DFT results

We ran MACE-MPA-0 (machine-learned potential) on samarium scandium oxide (Pnma) and found that its heat of formation is -3.66 eV atom⁻¹.
We ran r2SCAN on Ca₂Ni₂Ga₃ (C2/m) and found that its heat of formation is -0.50 eV atom⁻¹.
When TaAlCo₄ (F4̄3m) is calculated with HSE06 (remark: doubtful: it includes the strain energy of another functional's geometry), the heat of formation is 0.25 eV atom⁻¹.
We ran r2SCAN+rVV10 on Ni₃Pd₃C₂ (C2) (remark: doubtful: it includes the strain energy of another functional's geometry) and found that its heat of formation is 0.15 eV atom⁻¹.
When Sc₄WRu₅ (P4/mmm) is calculated with optB88-vdW (remark: doubtful: it includes the strain energy of another functional's geometry), the heat of formation is -0.53 eV atom⁻¹.
Experimentally, TiTe2 (P-3m1) has a formation enthalpy of -50.9 kcal/mol. When titanium(IV) telluride (P6₃mc) is calculated with r2SCAN (remark: doubtful: it includes the strain energy of another functional's geometry), the heat of formation is -0.83 eV atom⁻¹.
We ran PET-OMat-S (machine-learned potential) on MgLa₆Sn (P4/mmm) and found that its heat of formation is -0.24 eV atom⁻¹.
We ran mBEEF on AgCu (P4/mmm) (remark: doubtful: it includes the strain energy of another functional's geometry) and found that its heat of formation is 0.04 eV atom⁻¹.
We ran AM05 on ScNiP (Pnma) (remark: doubtful: it includes the strain energy of another functional's geometry) and found that its heat of formation is -1.29 eV atom⁻¹.
We ran SevenNet-0 (machine-learned potential) on ZrTiNbN₃ (C2/c) and found that its heat of formation is -1.48 eV atom⁻¹.
When CoPd3 (P63/mmc) is calculated with SevenNet-0 (machine-learned potential), the heat of formation is 0.05 eV atom⁻¹.
When YIn₂GaAl₃N₇ (Cm) is calculated with PET-MAD-S 1.6 (machine-learned potential), the heat of formation is -0.97 eV atom⁻¹.
We ran r2SCAN+rVV10 on GeBiSbTe4 (P21/m) and found that its heat of formation is -0.15 eV atom⁻¹.
When FrLiMgTe₂ (I4̄m2) is calculated with r2SCAN+D3(BJ)-ATM, the heat of formation is -1.26 eV atom⁻¹.
When K₃NbO₂Se₂ (Fmm2) is calculated with LDA (remark: doubtful: it includes the strain energy of another functional's geometry), the heat of formation is -1.78 eV atom⁻¹.
When TiAu₉ (C2/m) is calculated with HSE06 (remark: doubtful: it includes the strain energy of another functional's geometry), the heat of formation is -0.11 eV atom⁻¹.
We ran r2SCAN on CaNi₃ (R3̄m) and found that its heat of formation is -0.12 eV atom⁻¹.
When Ru₇Ni₃ (P6̄m2) is calculated with HSE06 (remark: doubtful: the cell isn't fully relaxed), the heat of formation is 0.03 eV atom⁻¹.
When Pd₃TeS₂ (R32) is calculated with PET-OMAD-S (machine-learned potential), the heat of formation is -0.25 eV atom⁻¹.
When K₂HfHF₅ (Amm2) is calculated with PBEsol, the heat of formation is -2.88 eV atom⁻¹.
We ran r2SCAN+rVV10 on Sn3Si5C6Ge2 (R3m) and found that its heat of formation is 0.35 eV atom⁻¹.
We ran r2SCAN on SrPtAl₂Si (I4mm) and found that its heat of formation is -0.84 eV atom⁻¹.
We ran mBEEF on MgZn₄Se₄Te (Cm) (remark: doubtful: it includes the strain energy of another functional's geometry) and found that its heat of formation is -0.82 eV atom⁻¹.
When Ca3Cu4Si2 (C2/m) is calculated with AM05 (remark: doubtful: it includes the strain energy of another functional's geometry), the heat of formation is -0.24 eV atom⁻¹.
We ran r2SCAN on Pd₈Sn₃Pb (Pm) (remark: doubtful: it includes the strain energy of another functional's geometry) and found that its heat of formation is -0.45 eV atom⁻¹.
When Ta2Nb4Al7 (R-3m) is calculated with PBEsol, the heat of formation is -0.29 eV atom⁻¹.
We ran PBEsol on ordered Hf₀.₇₅Ti₀.₂₅Se₂ (P1) and found that its heat of formation is -1.12 eV atom⁻¹.
When Zr₃MoV₂Si₃ (Amm2) is calculated with LDA (remark: doubtful: it includes the strain energy of another functional's geometry), the heat of formation is -0.66 eV atom⁻¹.
When ordered HgS₀.₄Te₀.₆ (I4̄m2) is calculated with rMS-RPBEl (remark: doubtful: it includes the strain energy of another functional's geometry), the heat of formation is -0.13 eV atom⁻¹.
We ran BEEF-vdW on Sc₈FeCu₂ (C2/m) (remark: doubtful: it includes the strain energy of another functional's geometry) and found that its heat of formation is -0.14 eV atom⁻¹.
We ran PBEsol on Ta₂W₄Ga₇B (C2) and found that its heat of formation is 0.21 eV atom⁻¹.
When Sc8C2N2Se3S (C2/m) is calculated with r2SCAN, the heat of formation is -1.73 eV atom⁻¹.